compound; symmetry; system; theory; remark; result
freestanding (100)-oriented cubic fluorite CeO₂ (Fm-3m) film 6 cation layers thick; -; -2% in-plane biaxial strain, unpassivated; HSE06 on r2SCAN+rVV10 geometries; "not checked against measurements; the k-mesh can miss a band edge"; "E_vac − E_VBM averaged over both surfaces 8.04 eV; average electron affinity (EA) of the top and bottom surfaces 4.74 eV; calculated Eg (counting any surface states) 3.30 eV"
amorphous In-Ga-Zn-O (In:Ga:Zn = 1:4:1); -; "Ga atom (bonded to 4 O; 3.92 Å from the defect) at an O vacancy holding one H (charge +1; as H on metal; the missing O was bonded to 3 Ga; nearest metals Ga at 1.8 Å, Ga at 2.0 Å, Ga at 2.5 Å, Ga at 3.4 Å and In at 3.6 Å)"; r²SCAN; "not checked against measurements; a learned potential made the glass; without the cell's charged background, about 0.2 eV higher per unit of positive charge; with the core hole its sign may differ"; "initial-state Ga 1s core-level binding energy shift relative to the Ga average in the defect-free film 0.33 eV; initial-state ΔBE(Ga 1s) vs. the same atom without the defect 0.22 eV"
the aqueous cleavage of the W-O bond of WO2(OH)-OWO2OH (a cluster model of WO3) by acid hydrolysis with H3O⁺; -; no further explicit waters, etchant at 1 mol/L, hydrolysis; PBE0-D3(BJ)/SMD//B3LYP-D4; "this method missed its lab check; the change with temperature is unreliable; rough, as its top isn't a saddle; the metal has fewer neighbors than in many solids, so may react far more easily than its film; the metal may hold too few waters; with so few waters the barrier may be far off; ωB97M-V's barriers on metals are below measured ones; forms with a further bridge, which can be much lower, were left out"; "per-bond log10 TST rate (rate in s⁻¹) for 1 M etchant at T = 80 °C 7.3; per-bond log10 TST rate (rate in s⁻¹) for 1 M etchant at T = 160 °C 8.4"
CoCl2(10-14) with one added CoCl2 unit; -; reaction Co(PEt3)2* + 2 Cl* → CoCl2(PEt3)2(g) at the added Co atom (originally bonded to 4 Cl), 1.49 nm² cell; RPBE//r2SCAN+rVV10; "not checked against measurements; another spin state is close in energy; its electronic state is in doubt"; energy cost of releasing the etch product from the surface into the gas phase -0.20 eV
amorphous In-Ga-Zn-O (In:Ga:Zn = 2:1:1); -; "Ga atom (bonded to 5 O; 3.81 Å from the defect) at an O vacancy holding one H (charge -1; as H on metal; the missing O was bonded to 1 In, 1 Ga and 1 Zn; nearest metals Zn at 1.5 Å, Ga at 1.8 Å, In at 2.0 Å, Ga at 2.7 Å and Zn at 3.5 Å)"; HSE06 on r2SCAN geometries; "such values missed their lab check; a learned potential made the glass; the structure isn't a minimum in HSE06; it may ionize in a larger cell; metals trap two of the electrons, and in HSE06 such forms are almost never as stable as charge +1"; ⁷¹Ga NMR quadrupolar coupling parameter C_Q -8.7 MHz
product adduct Nb(N(CH3)2)4(HCOO)···HN(CH3)2 of the gas-phase protolysis of Nb(N(CH3)2)5 by HCOOH; -; spin multiplicity 1; PW6B95-D3(BJ)//ωB97X-D3(BJ); not checked against measurements; ΔH(298 K) relative to separated reactants -131.5 kJ/mol
tantalum-doped c-SrTiO₃ (Pm-3m) (Ta on 12.5% of Ti sites, 2.1×10²¹ Ta atoms per cm³); -; without spin-orbit coupling, periodic arrangement of neutral dopant atoms, undoped bulk r2SCAN cell dimensions; r²SCAN; "not checked against measurements; forms that distort the whole host were lower"; Fermi energy EF above the conduction-band minimum (CBM) 0.241 eV
a-InGaO (In:Ga = 1:1); -; "O atom (bonded to 3 In; to 3 In and 1 Ga without the defect; 2.32 Å from the defect) at an O vacancy with one H 3.0 Å away (charge +1; as H on metal; the missing O was bonded to 2 In and 2 Ga; the metals nearest to the vacant site are In at 2.2 Å, Ga at 2.4 Å, Ga at 2.4 Å, In at 2.8 Å and Ga at 3.4 Å)"; r²SCAN; "not checked against measurements; a learned potential made the glass; without the cell's charged background, about 0.2 eV higher per unit of positive charge; with the core hole its sign may differ"; "initial-state O 1s core-level binding energy shift relative to the O average in the defect-free film 0.04 eV; initial-state ΔBE(O 1s) vs. the same atom without the defect -0.12 eV"
C; Fd-3m; B on C's site at the perfect 60° dislocation, Burgers vector 1/2⟨110⟩, line along ⟨110⟩, glide plane (111), core structure: glide set, with a 5/7 ring and its core atoms paired along the line, one defect per 10.1 Å of line; HSE06 on r2SCAN geometries; the same calculation in r2SCAN missed its lab check in Si; segregation energy to the dislocation for charge state -1, sign chosen so that positive means attraction 1.43 eV
diffusion of the pair of substitutional Zr and a vacancy on Si sites along the (114)[1-10] symmetric tilt grain boundary in C11b WSi2; -; -; RPBE; not checked against measurements; "migration energy barrier in the [1-10] direction 3.50 eV; migration energy barrier in the [22-1] direction 5.38 eV; minimum migration barrier over directions, relative to the bulk value 1.85 eV"
surface reaction CH₃C(O)CHCCCH* + O* ⟶ CH₂C(O)CHCCCH* + OH* on the Rh(100) slab; -; -; r2SCAN+rVV10//rev-vdW-DF2; the same calculation in rev-vdW-DF2 missed its lab check; activation barrier from reactants adsorbed at infinite separation 0.89 eV
SiH₂Cl₂* dissociation to SiH₂Cl* and Cl* on the Co/Si-terminated CoSi(100) surface at a preadsorbed CH₂CHCH₂ coverage of 3.4 nm⁻²; -; 1.17 nm² of surface per periodic cell; harmonic transition-state theory on optB88-vdW//rev-vdW-DF2; "the same calculation in rev-vdW-DF2 missed its lab check on clean surfaces' barriers; the layer rearranges into a higher form than its reference, and a lower one may exist; an adsorbed state may be short-lived; it may split as it lands; the saddle has no imaginary mode on a rigid slab"; "200 °C forward rate constant, log10(k/s⁻¹) 8.1; 300 °C forward rate constant, log10(k/s⁻¹) 8.9; 400 °C forward rate constant, log10(k/s⁻¹) 9.4"